DFT results

We ran HSE06 on the (100) surface of Au2Cu8Ge (C2/m) (12.6 Å film) and found that its WF is 4.71 eV. When the (100) surface of TiW3N4 (Imm2) (4.3 Å film) is calculated with HSE12s, the WF is 4.14 eV.